Computed values

Crystal	Space group	Case	Method	Result
monoclinic Ni1 O6 Se1 Zn2	C2/c	at 300 K	r2SCAN+U	cutoff frequency for 50% of the phonon heat transport in 100 nm grains 74 cm^-1; cutoff frequency for 90% of the phonon heat transport in 100 nm grains 177 cm^-1
monoclinic O1 S2 Y2	P21/c	-	r²SCAN	rms displacement u_rms of S along [100] at T = 298 K 0.085 Å; S rms displacement from equilibrium along b, ⟨u_b²⟩^(1/2), at 298 K 0.083 Å; rms thermal displacement of S atoms parallel to c at 298 K 0.086 Å
wurtz-stannite Cu2MgSiS4	-	-	r²SCAN	upper-bound estimate of the polarization reversal barrier E_b 238 meV/atom; upper limit on the depth of the polar energy well 238 meV/atom; upper bound on the ideal switching field 56.9 MV/cm; energy of the nonpolar reference structure relative to the polar phase 238 meV/atom
rhombohedral Co1 Cr1 La2 O6	R-3	-	r2SCAN+U	calculated band gap 1.65 eV